{"compound": "gas-phase abstraction Mo(PhEt)2 + H → Mo(cyclo[C(CH2CH2)CHCHCHCHCH])(PhEt) + H2", "system": "PhEt: ethylbenzene", "method": "ωB97X-D3(BJ)", "Hirshfeld stockholder charge on the first product's molybdenum atom [e]": 0.24, "newly formed H–H bond length in the second product [Å]": 0.76, "Mayer bond order of the new H-H bond in the second product": 1.00}
{"compound": "interstitial hydrogen in amorphous indium zinc oxide (In:Zn = 5:1)", "system": "sample mean, EF at the conduction-band edge, referenced to ½H2", "method": "HISS", "remark": "a learned potential made the glass; the activation energy is too high, to judge by measurements", "E_f + Em (lowest formation energy, long-range migration barrier), q = +1 [eV]": 0.04}
{"compound": "gaseous InCl2(OH2)⁻", "system": "singlet, anion of: aquadichloroindium", "method": "ωB97X-D3(BJ)", "In–Cl interatomic distance (central atom to ligand) [Å]": 2.598, "distance between In and O [Å]": 2.836, "∠Cl–In–Cl [degrees]": 96, "Cl–In–O interatomic angle [degrees]": 71}
{"compound": "gaseous Zn(Me-amd)2", "system": "name: bis(N,N'-dimethylacetamidinato)zinc", "method": "ωB97M-V//ωB97X-D3(BJ)", "remark": "not checked against measurements", "vertical ionization energy [eV]": 7.16, "adiabatic ionisation potential (AIP) [eV]": 6.94}
{"compound": "Al3 Sc1(2 4 3) surface", "system": "L12 structure, unreconstructed, vicinal to (111), lowest-energy edge termination in PBEsol at midway chemical potentials, whose least coordinated atom is Sc with 6 neighbours, with 0.33 more Sc atoms per period than the crystal and its terraces would have", "method": "LDA on rescaled PBEsol geometries", "remark": "not checked against measurements", "vacuum work function [eV]": 3.93}
{"compound": "NH3 on the bare RuAl(110) surface", "system": "molecularly adsorbed at 1.00 per nm²", "method": "r²SCAN+rVV10", "shortest bond length between an N atom of the adsorbate and an Ru atom of the surface [Å]": 2.22, "largest-magnitude change in N-H bond length on adsorption (signed) [Å]": 0.000}
{"compound": "dehydrated a-SiO2 (strained, exposed Si sites, 1.4 free OH nm⁻²)", "system": "C atom (in C6H18MoN3; bonded to 3 H and N; one of 6 alike) of reacted Mo(NMe2)4 (split into C6H18MoN3 (on O) and C2H6N (on Si)), at a coverage of 0.69/nm²", "method": "HSE06 ΔSCF on r²SCAN+rVV10 geometries", "remark": "not checked against measurements; one small patch, and a learned potential made the glass; the surface is metastable, as it has a lower form; other products may be lower", "core-level C 1s binding-energy shift (relative to C bonded to 3 H and N in gaseous Mo(NMe2)4) [eV]": -0.09}
{"compound": "second intermediate in Si–O bond cleavage of Si(OSiH3)(OH)F-OSiH3 (SiO2 cluster model) by H3PO4 in water", "system": "3 further explicit waters, etchant at 1 mol/L, associative path; at this point: adduct", "method": "B3LYP-D4/C-PCM", "length of the Si–O bond to the leaving group [Å]": 1.940}
{"compound": "complex of Hf(SiCl3)Cl3 with HCl resulting from gas-phase silyl group transfer between HfCl4 and SiHCl3", "system": "singlet state", "method": "ωB97X-D3(BJ)", "r(H–Cl) for the bond made in the reaction [Å]": 1.30, "MBO of the H–Cl bond that forms in the reaction": 0.89}
{"compound": "perovskite BaTiO3 with 5 Hf for Ti in 8 formula units", "system": "one quasi-random cell, stress-free, space group Amm2, pseudocubic axes a ≤ b ≤ c", "method": "GGA-PBEsol", "remark": "not checked against measurements; the cell is polar, so this may be a frozen ferroelectric's response; its symmetry isn't settled; includes local shifts around the defects", "P_ionic from formal oxidation states [μC/cm²]": 10.2}
{"compound": "amorphous-phase InGaZnO4", "system": "O atom (bonded to 2 In and 2 Zn; 2.99 Å from the defect) at interstitial H (charge +1; as a hydroxyl; nearest metals Ga at 2.3 Å, Zn at 2.4 Å, Zn at 2.6 Å, In at 2.8 Å and In at 2.8 Å)", "method": "r²SCAN", "remark": "not checked against measurements; a learned potential made the glass; includes a lasting rearrangement of the glass; without the cell's charged background, about 0.2 eV higher per unit of positive charge; with the core hole its sign may differ", "initial-state oxygen 1s core-electron binding energy minus its mean value in the film without defects [eV]": -0.45, "O 1s binding energy shift without final-state effects, relative to the same atom in the absence of the defect [eV]": 0.11}
{"compound": "the gas-phase dissociation VO2Cl → VO2 + Cl", "method": "r²SCAN-D4//ωB97X-D3(BJ)", "remark": "not checked against measurements", "BDE at 0 K [eV]": 4.48}
{"compound": "Cl2 adsorption on OH- and H-covered Si(100)-2×1, one OH and one H per dimer, all OH on the same side of the row", "system": "molecularly adsorbed at 0.85 per nm²", "method": "r²SCAN+rVV10", "remark": "at best metastable, as a reacted form is lower in r2SCAN+rVV10", "surface deformation energy [eV]": 0.03, "adsorbate distortion energy [eV]": 0.01, "adsorbate-surface interaction energy relative to the deformed fragments [eV]": -0.43, "non-local dispersion part of the adsorption energy [eV]": -0.14, "ΔZPVE upon adsorption [eV]": 0.02, "highest harmonic wavenumber of the adsorbate [cm^-1]": 475}
{"compound": "Ge(100)-2×1 saturated with one OH and one H per dimer (OH groups aligned on one side of the row)", "system": "band of the umbrella of CH3 bonded to N (3 modes per cell) at the reacting site after the step O-H* + Hf(NEtMe)4 → O-Hf(NEtMe)3* + HNEtMe, A_cell = 1.3 nm²", "method": "rev-vdW-DF2", "remark": "the product may have lower forms", "intensity-weighted average harmonic wavenumber [cm^-1]": 1402}
{"compound": "(Zn, Ta)-codoped w-AlN with Zn on 16.7% and Ta on 8.33% of cation sites", "system": "zero pressure, one Al36Zn8Ta4N48 SQS", "method": "GGA-PBEsol", "ε⊥^S (static, E ⊥ c)": 9.55, "static dielectric constant along c at fixed strain": 11.53}
{"compound": "Σ3 (77-5)/(-1 -1 11)[1-10] asymmetric tilt grain boundary in fcc Cu", "method": "r²SCAN", "remark": "this method missed its lab check; may depend on the cell's size", "GBE [J/m2]": 0.659, "Vxs/A [Å]": 0.16}
{"compound": "aqueous complexation reaction [Mn(NH2OH)(H2O)5]2+ + NH2OH = [Mn(NH2OH)2(H2O)4]2+ + H2O", "system": "ligand, in any protonation state: hydroxylamine", "method": "ωB97M-V/SMD//B3LYP-D4 with 12 explicit outer waters", "remark": "this method missed its lab check; the method's mean absolute error on like measurements is 1.8 log units", "log10 K_assoc at T = 25 °C": 1.2, "standard molar Gibbs energy of reaction at 25 °C [kJ/mol]": -6.9}
{"compound": "Co–Mo pair (neutral atoms, isolated)", "system": "different orbitals for different spins, lowest state found", "method": "scalar-relativistic MP2", "remark": "less sure, as one determinant describes the pair poorly; unlike r2SCAN's", "net number of unpaired electrons at 2 Å": 5}
{"compound": "single copper adatom on W(110) whose surface layer is a quarter Si", "method": "r²SCAN+rVV10", "remark": "the added element's arrangement is assumed", "nearest-neighbor Si distance at the saddle point of the minimum-barrier hop [Å]": 2.24, "saddle-point height over the outermost atom of the clean surface, lowest-energy hopping path [Å]": 1.71, "Bader charge at the transition state of the lowest-barrier hop [e]": -0.24, "size of the adatom's Hirshfeld spin moment at the activated state of the easiest hop [Bohr magnetons]": 0.00}
{"compound": "(10-10) surface of AlN with one NH2 group on each outermost aluminum atom and one hydrogen atom on each outermost nitrogen atom", "system": "reaction N-AlEt2* + H → N-AlEt(CH2CH2)* + H2 (hydrogen abstraction by a radical; following N-H* + AlEt3 → N-AlEt2* + C2H6; the grafted Al is bonded to one N and one NH2 of the surface), lateral cell size 0.93 nm²", "method": "r²SCAN+rVV10", "remark": "no other adsorption site was searched", "zero-point vibrational energy (ZPVE) correction to the adsorption energy prior to reaction [eV]": 0.01}
{"compound": "[WOF3(H2O)2](aq)", "system": "spin-1/2, in a distorted octahedral environment", "method": "ωB97M-V/SMD//B3LYP-D4 with no outer waters", "highest occupied MO energy [eV]": -8.134, "energy of the lowest unoccupied molecular orbital (which may be diffuse) [eV]": 0.639, "continuum solvation energy [kJ/mol]": -163.2, "μ [D]": 14.01}
{"compound": "an isolated pair of neutral Li and Mn atoms", "system": "lowest electronic state found, classical scattering by the repulsive part of the potential, Li striking Mn at rest, by laboratory energy", "method": "scalar-relativistic r²SCAN", "remark": "not checked against measurements", "cross-section for nuclear stopping at an energy of 113 eV [eV Å²]": 33.4, "cross-section for nuclear stopping at an energy of 338 eV [eV Å²]": 49.5, "cross-section for nuclear stopping at an energy of 1126 eV [eV Å²]": 66.8, "cross-section for nuclear stopping at an energy of 3379 eV [eV Å²]": 74.6}
{"compound": "penetration of atomic carbon into the silicon-terminated (111) surface of C54-phase TiSi2", "system": "axes a < b < c, 1.5 C atoms/nm², from its most stable site on the surface to that up to 2.15 Å deep", "method": "RPBE on rescaled rev-vdW-DF2 geometries", "remark": "not checked against measurements; the clean surface is partly reconstructed; a host atom moved far off its site", "zero-point-exclusive overall barrier height [eV]": 1.47}
{"compound": "As1 Ga1", "system": "complex of an As vacancy and a H interstitial defect, charge -1, spin 1/2, about C1 symmetry, nucleus: H with 1 Ga at 1.58 Å, part of the defect, 2.56 Å from the atom with the most spin", "method": "HSE", "remark": "this charge is never the stable one", "isotropic hyperfine constant a of the ¹H nucleus [MHz]": -0.93, "T(¹H) (A∥ = A_iso + 2T) [MHz]": 5.44, "Voronoi atomic spin population ρ [electrons]": 0.069, "atomic p spin population ρp (PAW sphere) [electrons]": 0.001}